First-principles data

| Formula | Space group | Functional | Volume [Å³/atom] |
|---|---|---|---|
| NbRh2 | Fd-3m | r2SCAN | 15.4 |